Calculated properties

Within r²SCAN ΔSCF on r²SCAN+rVV10 geometries, a surface Hf atom (bonded to 4 O and 2 F, and to O of the adsorbate; 1.1 Å below the adsorbate-free surface's top heavy atom) beside intact adsorbed N2O on fluorinated (001)-oriented m-HfO2 slab with 7.6 bridge-bonded F atoms per nm² (coverage 0.95 per nm²) (remark: its lab check passed, but had no case like this; one of several forms of this termination; the surface is metastable, as it has a lower form; less sure for a transition metal in a compound) is found to have a XPS chemical shift of Hf 4f7/2 from the substrate component of 0.20 eV, an initial-state term of ΔE_B(Hf 4f7/2) relative to the substrate line of -0.10 eV and a final-state (screening) contribution to the Hf 4f7/2 binding energy shift from the substrate line of 0.30 eV.